{"compound": "clean Si(001)-(2×1) surface", "system": "reaction SiHCl3(g) → SiCl3* + H* (dissociative adsorption; SiCl3 goes to the Ge atom and H to the Si atom) at the two atoms of one dimer (bare Si and bare Ge), 2.36 nm² surface cell", "method": "r2SCAN+rVV10", "d_Si-Ge (new bond, final state) [Å]": 2.37, "d_H-Si (new bond, final state) [Å]": 1.49}
{"compound": "otherwise H-covered Ge(001)-2×1", "system": "reaction SiHCl3(g) → SiCl3* + H* (dissociative adsorption) at the two atoms of one dimer (bare Ge and bare Ge), 2.56 nm² cell", "method": "r2SCAN+rVV10", "d_Si-Ge (new bond, final state) [Å]": 2.37, "d_H-Ge (new bond, final state) [Å]": 1.54}